The band of the Hf-O stretch of OH bonded to two Hf (mixed with the skeletal bend at Hf bonded to three Br and three O; one mode per cell) at the reacting site after the step O-H* + HfBr4 → O-HfBr3* + HBr on hydroxylated m-HfO2(-111) with 2.3 terminal and 2.3 bridging OH groups per nm² (1.3 nm² cell) was studied in r2SCAN+rVV10 (remark: such values missed their lab check in r2SCAN+rVV10; the product may have lower forms; less sure, as it couples to atoms that were held), where its harmonic frequency equals 437 cm-1 and its harmonic band position after H → D exchange equals 423 cm-1.
The band of the antisymmetric deformation of SnH3 bonded to Si (2 modes per cell) at the reacting site after the step SnH4(g) → SnH3* + H* (at an adatom and the nearest rest atom (bare Si and bare Si)) on clean Si(111)-2×2 with adatoms (1.5 nm² cell) was studied in r2SCAN+rVV10 (remark: the product may have lower forms), where its intensity-weighted ⟨ν̃_harm⟩ equals 711 cm-1 and its harmonic band position after H → D exchange equals 505 cm-1.
Within r2SCAN+rVV10, a loss peak (mostly the O-H stretch of hydrogen-bonded OH bonded to two Al and Hf; the lower in wavenumber of 2 such) in the infrared difference spectrum (after less before, reacting groups only, field normal to the surface, 20 cm-1 line width) of the step O-H* + O-HfCl3* → (O)2HfCl2* + HCl (earlier: HfCl4 binds at O-H and loses Cl as HCl) on hydroxylated α-Al2O3(0001) slab bearing 15.3 bridging OH per square nanometer of surface (1.4 nm² cell) (remark: such values missed their lab check in r2SCAN+rVV10; the product may have lower forms) is found to have a harmonic frequency of 3372 cm-1.
The band of the antisymmetric Si-Cl stretch of Cl bonded to Si (one mode per cell) at the reacting site before the step O-SiHCl2* + H2O → O-SiHCl(OH)* + HCl (earlier: SiHCl3 binds at O-H and loses Cl as HCl) on a-SiO2 (4.1 OH/nm²) (1.5 nm² cell) was studied in GGA-PBEsol (remark: such values missed their lab check in r2SCAN+rVV10; one small patch, and a learned potential made the glass; less sure, as it couples to atoms that were held), where its harmonic frequency equals 569 cm-1.
Hafnium incorporated on the silicon sublattice paired with carbon incorporated on the silicon sublattice in beta-silicon nitride (charge -2, C1 symmetry, local vibrational mode: the highest of 2, mainly a stretch of N-C) was studied in r²SCAN, where its harmonic vibrational frequency equals 1474 cm-1, its harmonic vibrational wavenumber after ¹²C → ¹³C isotopic substitution of the defect's C equals 1440 cm-1 and its harmonic LVM frequency for ¹⁵N instead of ¹⁴N at one nitrogen located 1.31 Å from the defect carbon equals 1456 cm-1.